Calculated properties

Compound; System; Theory; Remark; Result
scission of Si₃H₈* into SiH₃SiH₂* and SiH₃* on Si-terminated WSi₂ (112) in its tetragonal form, precovered with 12.9 O atoms per nm²; 1.24 nm² of surface per periodic cell; RPBE//rev-vdW-DF2; "the surface itself rearranges; it may split as it lands; the layer rearranges into a higher form than its reference, and a lower one may exist; may include a further rebuilding of the surface; a lower path may have been missed; no saddle, and the path may rise further; the reactant is unbound in this method, so this means little"; E_a along the proposed path (from the adsorbed reactant) 2.75 eV
one Sc atom on free-standing monolayer 1T-PtSe2 with one Pt vacancy; -; RPBE on r2SCAN+rVV10 geometries; "the same calculation in r2SCAN+rVV10 missed its lab check; may not be converged; the atom pulls one of the sheet's from its place; a much deeper state that heals the lattice may be missing"; "binding energy at the most stable site, relative to the free atom (positive = bound) 8.84 eV; energy change from an adatom on the pristine sheet to the most stable site -5.30 eV"